hexagonal FeAl6Ge2 (P-62m)
functional: DFT-HSE06
formation enthalpy: 0.02 eV atom⁻¹